Formula & Space group & Method & Spontaneous electric polarisation (P_s) [μC/cm²] & observed \\
\hline
rhombohedral BiFeO3 & R3c & r²SCAN, at 0 K, by one route & 107.3 & spontaneous polarisation = 100 μC/cm² (perovskite, R3c, remanent polarisation) \\